Calculated properties

At the GGA-PBEsol level, MgBe2B2O6 [Pnnm] (remark: doubtful: the cell and its end members may not have kept one structure) shows an energy of mixing from Mg3B2O6 and Be3B2O6 in the Pnnm structure of 95.77 meV/atom.